Computed values

Formula & Symmetry & Case & Theory & Result \\
\hline
LuTe3 & Cmcm & spin-orbit: if heavy & the Boltzmann equation for a metal (on r²SCAN's electron-phonon coupling, with PBEsol's spin-orbit correction) & phonon-limited resistivity at 300 K in r2SCAN, with any correction for spin-orbit coupling 28.09 μΩ cm; phonon-limited resistivity at 300 K along the best direction 17.67 μΩ cm; ratio of the highest to the lowest resistivity by direction 361.61; mean free path of electrons at 300 K in r2SCAN, with any correction for spin-orbit coupling 7.5 nm; Drude lifetime of the electrons at 300 K in r2SCAN, with any correction for spin-orbit coupling 5.1 fs; resistivity at 300 K of a square wire 8 nm wide in r2SCAN, with any correction for spin-orbit coupling 33.3 μΩ cm \\
Hf$_{3}$B$_{4}$Se & P-6m2, no. 187 & spin-orbit: if heavy & the Boltzmann equation for a metal (on r²SCAN's electron-phonon coupling, with PBEsol's spin-orbit correction) & phonon-limited resistivity at 300 K in r2SCAN, with any correction for spin-orbit coupling 11.67 μΩ cm; phonon-limited resistivity at 300 K along the best direction in r2SCAN, with any correction for spin-orbit coupling 10.40 μΩ cm; ratio of the highest to the lowest resistivity by direction in r2SCAN, with any correction for spin-orbit coupling 1.48; mean free path of electrons at 300 K in r2SCAN, with any correction for spin-orbit coupling 30.2 nm; Drude lifetime of the electrons at 300 K 38.0 fs; resistivity at 300 K of a square wire 8 nm wide in r2SCAN, with any correction for spin-orbit coupling 41.0 μΩ cm \\
Ni2PdSn4 & R-3m & spin-orbit: if heavy & the Boltzmann equation for a metal (on r²SCAN's electron-phonon coupling, with PBEsol's spin-orbit correction) & phonon-limited resistivity at 300 K in r2SCAN, with any correction for spin-orbit coupling 7.97 μΩ cm; phonon-limited resistivity at 300 K along the best direction 6.17 μΩ cm; ratio of the highest to the lowest resistivity by direction 3.10; mean free path of electrons at 300 K in r2SCAN, with any correction for spin-orbit coupling 15.7 nm; Drude lifetime of the electrons at 300 K in r2SCAN, with any correction for spin-orbit coupling 16.2 fs; resistivity at 300 K of a square wire 8 nm wide in r2SCAN, with any correction for spin-orbit coupling 16.2 μΩ cm \\
Ti2InC & P63/mmc & spin-orbit: if heavy & phonons alone in r²SCAN, at 300 K & phonon-limited resistivity at 300 K in r2SCAN, with any correction for spin-orbit coupling 11.77 μΩ cm; mean free path of electrons at 300 K in r2SCAN, with any correction for spin-orbit coupling 18.3 nm \\
Na$_{4}$Au$_{2}$O & P4/nmm, no. 129 & spin-orbit: if heavy & the Boltzmann equation for a metal (on r²SCAN's electron-phonon coupling, with PBEsol's spin-orbit correction) & phonon-limited resistivity at 300 K in r2SCAN, with any correction for spin-orbit coupling 10.97 μΩ cm; phonon-limited resistivity at 300 K along the best direction in r2SCAN, with any correction for spin-orbit coupling 7.39 μΩ cm; ratio of the highest to the lowest resistivity by direction in r2SCAN, with any correction for spin-orbit coupling 52.74; mean free path of electrons at 300 K in r2SCAN, with any correction for spin-orbit coupling 21.0 nm; Drude lifetime of the electrons at 300 K 21.6 fs; resistivity at 300 K of a square wire 8 nm wide in r2SCAN, with any correction for spin-orbit coupling 22.0 μΩ cm \\
Ta3Tc & P4/nmm & spin-orbit: if heavy & the Boltzmann equation for a metal (on r²SCAN's electron-phonon coupling, with PBEsol's spin-orbit correction) & phonon-limited resistivity at 300 K in r2SCAN, with any correction for spin-orbit coupling 10.01 μΩ cm; phonon-limited resistivity at 300 K along the best direction in r2SCAN, with any correction for spin-orbit coupling 7.79 μΩ cm; ratio of the highest to the lowest resistivity by direction in r2SCAN, with any correction for spin-orbit coupling 2.99; mean free path of electrons at 300 K in r2SCAN, with any correction for spin-orbit coupling 10.7 nm; Drude lifetime of the electrons at 300 K in r2SCAN, with any correction for spin-orbit coupling 14.0 fs; resistivity at 300 K of a square wire 8 nm wide in r2SCAN, with any correction for spin-orbit coupling 17.0 μΩ cm \\
Li$_{3}$BiTe & I4/mmm, no. 139 & spin-orbit: if heavy & the Boltzmann equation for a metal (on r²SCAN's electron-phonon coupling, with PBEsol's spin-orbit correction) & phonon-limited resistivity at 300 K in r2SCAN, with any correction for spin-orbit coupling 45.44 μΩ cm; phonon-limited resistivity at 300 K along the best direction 30.47 μΩ cm; ratio of the highest to the lowest resistivity by direction 85.29; mean free path of electrons at 300 K in r2SCAN, with any correction for spin-orbit coupling 7.6 nm; Drude lifetime of the electrons at 300 K in r2SCAN, with any correction for spin-orbit coupling 7.3 fs; resistivity at 300 K of a square wire 8 nm wide in r2SCAN, with any correction for spin-orbit coupling 53.0 μΩ cm \\
BaLa$_{2}$Si$_{2}$S$_{2}$ & R-3m, no. 166 & spin-orbit: if heavy & phonons alone in r²SCAN, at 300 K & phonon-limited resistivity at 300 K in r2SCAN, with any correction for spin-orbit coupling 39.03 μΩ cm; mean free path of electrons at 300 K in r2SCAN, with any correction for spin-orbit coupling 7.9 nm \\
ZrPdPt$_{2}$ & P4/mmm, no. 123 & spin-orbit: if heavy & the Boltzmann equation for a metal (on r²SCAN's electron-phonon coupling, with PBEsol's spin-orbit correction) & phonon-limited resistivity at 300 K in r2SCAN, with any correction for spin-orbit coupling 13.31 μΩ cm; phonon-limited resistivity at 300 K along the best direction in r2SCAN, with any correction for spin-orbit coupling 12.28 μΩ cm; ratio of the highest to the lowest resistivity by direction in r2SCAN, with any correction for spin-orbit coupling 1.13; mean free path of electrons at 300 K 64.7 nm; Drude lifetime of the electrons at 300 K in r2SCAN, with any correction for spin-orbit coupling 64.1 fs; resistivity at 300 K of a square wire 8 nm wide in r2SCAN, with any correction for spin-orbit coupling 55.8 μΩ cm \\
ZrNb$_{3}$N$_{4}$ & P-6m2, no. 187 & spin-orbit: if heavy & phonons alone in r²SCAN, at 300 K & phonon-limited resistivity at 300 K in r2SCAN, with any correction for spin-orbit coupling 27.67 μΩ cm; mean free path of electrons at 300 K in r2SCAN, with any correction for spin-orbit coupling 6.4 nm \\
Zr$_{3}$B$_{3}$N & Cmcm, no. 63 & spin-orbit: if heavy & phonons alone in r²SCAN, at 300 K & phonon-limited resistivity at 300 K in r2SCAN, with any correction for spin-orbit coupling 44.83 μΩ cm; mean free path of electrons at 300 K in r2SCAN, with any correction for spin-orbit coupling 5.7 nm \\
TiVTc$_{2}$ & Fm-3m, no. 225 & spin-orbit: if heavy & phonons alone in r²SCAN, at 300 K & phonon-limited resistivity at 300 K in r2SCAN, with any correction for spin-orbit coupling 9.04 μΩ cm; mean free path of electrons at 300 K in r2SCAN, with any correction for spin-orbit coupling 8.8 nm \\